DFT results

Ga5N3Se2S [Pmm2] | r2SCAN meta-GGA | volume: 16 Å³/atom